DFT results

compound & symmetry & system & theory & remark & result \\
\hline
eulytite (bismuth orthosilicate) & - & Ti_Bi center, 1 out of 8 & DFT (PBEsol) & - & net spin moment of the cell 1 μB; largest spin moment on one atom 0.717 μB \\
NiIn2GeO6 & R3 & Al_Ge center, 1 out of 4 & r2SCAN+rVV10 & - & net spin moment of the cell 7 μB; largest spin moment on one atom 1.673 μB \\
V3FeGaSe8 & R3m & Vac_Se× center (next to 3 V), periodic cell with 26 atoms & HSE06 hybrid DFT & - & net spin moment of the cell 14 μB; largest spin moment on one atom 3.343 μB \\
MgVO3 & Cmcm & Zn_V center, doped with 12.5% zinc & r2SCAN meta-GGA & - & net spin moment of the cell 5 μB; largest spin moment on one atom 0.741 μB \\
In2SnTe & I-42d & Cd_In center, 1 out of 16 & DFT (PBEsol) & doubtful: the moment doesn't fit the electron count, so bands are partly filled on this k-mesh & net spin moment of the cell 0.628 μB; largest spin moment on one atom 0.055 μB \\
Hf2TiSiC4 & P3m1 & V substituting for Ti, 1 in 4 & HSE06 hybrid DFT & doubtful & net spin moment of the cell 1 μB \\
anhydrous calcium sulfate & I41/a & In_Ca center, 1 out of 8 & DFT-LDA & doubtful & net spin moment of the cell 0.056 μB; largest spin moment on one atom 0.031 μB \\
InCoF6 & R-3 & neutral In-on-Co antisite, 32-atom cell & HISS & - & net spin moment of the cell 12 μB; largest spin moment on one atom 3.391 μB \\
SrBi2S4 & Cmcm & As_S center (next to 4 Bi), 1 out of 16 & HSE06 hybrid DFT & - & net spin moment of the cell 1 μB \\
AgCu2PS4 & Pmn21 & Ir substituting for Ag, 1 in 4 & TASK & - & net spin moment of the cell 2.005 μB; largest spin moment on one atom 1.122 μB \\
MgZn2S2Se & Cm & In_Mg center, 1 out of 6 & HSE06 hybrid DFT & doubtful & net spin moment of the cell 0.500 μB; largest spin moment on one atom 0.166 μB \\
orthorhombic magnesium germanium nitride & Pna21 & Ag_Mg center, 1 out of 8 & r2SCAN+rVV10 & - & net spin moment of the cell 1 μB; largest spin moment on one atom 0.267 μB \\
Pb6CdTe7 & I4/mmm & Ag_Pb center (site 2 of 3), 1 out of 12 & r2SCAN+rVV10 & doubtful: the moment doesn't fit the electron count, so bands are partly filled on this k-mesh & net spin moment of the cell 0.600 μB; largest spin moment on one atom 0.154 μB \\
BaMoO4 & C2/c & Ge substituting for Mo, 1 in 4 & r2SCAN meta-GGA & - & net spin moment of the cell 2 μB; largest spin moment on one atom 0.560 μB; median energy of the optical transitions 7.011 eV \\
α-tellurium(IV) oxide & - & P_Te center, 1 out of 8 & SOGGA & - & net spin moment of the cell 1 μB; largest spin moment on one atom 0.165 μB \\
Ba5Nb4O15 & P-3m1 & Pd substituting for Nb (3-fold site), 1 in 4 & DFT (PBEsol) & - & net spin moment of the cell 1 μB; largest spin moment on one atom 0.252 μB \\